At the PBEsol+DMFT level, a Te-on-Br substitution (TeBr) (5-fold site) in NiK2Br5 (space group I4mm) (sublattice concentration 1/20) shows a largest screened d-shell local moment in the paramagnetic phase of 1.397 μB and a largest instantaneous d-shell magnetic moment of 1.602 μB.

At the PBEsol+DMFT level, Ru substituting for Ge in GeSb2Te4 (space group R3m) (1 in 4) shows a largest screened d-shell local moment in the paramagnetic phase of 0.000 μB and a largest instantaneous d-shell magnetic moment of 1.275 μB.

At the PBEsol+DMFT level, Bi2Ti3HfP2 (space group P3m1) shows a largest screened d-shell local moment in the paramagnetic phase of 0.093 μB, a largest instantaneous d-shell magnetic moment of 1.646 μB and a QP mass enhancement of 1.144.

According to PBEsol+DMFT, a slab cut parallel to the (10-10) plane of CrLiRb2I6 (thickness: approx. 14 Å, indexing: ordered cell, substitution: Cl for outermost I) has a largest screened d-shell local moment in the paramagnetic phase of 3.290 μB and a largest instantaneous d-shell magnetic moment of 3.472 μB.

At the PBEsol+DMFT level, CrHfCN (space group P4/mmm) shows a largest screened d-shell local moment in the paramagnetic phase of 2.778 μB and a largest instantaneous d-shell magnetic moment of 3.072 μB.

According to PBEsol+DMFT, the (110) surface of Mn4CoAl5 (space group P4/mmm) (3.9 Å film) has a largest screened d-shell local moment in the paramagnetic phase of 3.489 μB and a largest instantaneous d-shell magnetic moment of 3.628 μB.

According to PBEsol+DMFT, Fe2Ir9Ni (space group P4/mmm) has a largest screened d-shell local moment in the paramagnetic phase of 0.690 μB and a largest instantaneous d-shell magnetic moment of 1.972 μB.

At the PBEsol+DMFT level, a neutral Br vacancy in MgMnBi2S4Br2 (space group C2/m) (30-atom cell) (remark: not the ground state) shows a largest screened d-shell local moment in the paramagnetic phase of 4.814 μB and a largest instantaneous d-shell magnetic moment of 4.834 μB.

According to PBEsol+DMFT, a neutral C vacancy (VC) in AuTi3C (space group Pm-3m) (supercell size: 40 atoms) has a largest screened d-shell local moment in the paramagnetic phase of 0.209 μB and a largest instantaneous d-shell magnetic moment of 1.627 μB.

According to PBEsol+DMFT, the (100) surface of FePtNi2 (space group I4/mmm) (5.5 Å film) has a largest screened d-shell local moment in the paramagnetic phase of 2.875 μB and a largest instantaneous d-shell magnetic moment of 2.983 μB.

According to PBEsol+DMFT, an In-on-Fe substitution (InFe) (next to 4 Fe and 4 Ge) in D03 Fe3Ge (In doping level: 8.33%) has a largest screened d-shell local moment in the paramagnetic phase of 2.317 μB and a largest instantaneous d-shell magnetic moment of 2.574 μB.

At the PBEsol+DMFT level, Mn2SrF6 (space group P-31m) shows a largest screened d-shell local moment in the paramagnetic phase of 4.917 μB and a largest instantaneous d-shell magnetic moment of 4.925 μB.

According to PBEsol+DMFT, Rh3Mn2Sb(10-10) surface (space group P-3m1) (d_slab = 11.3 Å) has a largest screened d-shell local moment in the paramagnetic phase of 4.190 μB and a largest instantaneous d-shell magnetic moment of 4.258 μB.

At the PBEsol+DMFT level, NiCoFe (space group P4/mmm) shows a largest screened d-shell local moment in the paramagnetic phase of 2.069 μB and a largest instantaneous d-shell magnetic moment of 2.526 μB.

According to PBEsol+DMFT, neutral S on the Mo site (SMo) (site 1 of 2) in SnMo2WS8 (space group P3m1) (supercell size: 36 atoms) has a largest screened d-shell local moment in the paramagnetic phase of 0.096 μB and a largest instantaneous d-shell magnetic moment of 1.763 μB.

At the PBEsol+DMFT level, FeLiO3(100) surface (space group Pnna) (d_slab = 9.5 Å) (remark: not the ground state) shows a largest screened d-shell local moment in the paramagnetic phase of 2.829 μB and a largest instantaneous d-shell magnetic moment of 3.095 μB.